Simulation summary

DFT-r2SCAN gives Al3 Ca1 Ni1 (I4mm) a distance between the nearest nickel and aluminum atoms of 2.36 Å and a distance between the nearest calcium and aluminum atoms of 3.12 Å.

DFT-r2SCAN gives In3 N3 Ta2 Zr4 (C2/c) a distance between the nearest tantalum and nitrogen atoms of 2.18 Å, a distance between the nearest zirconium and nitrogen atoms of 2.26 Å and a distance between nearest indium atoms of 3.06 Å.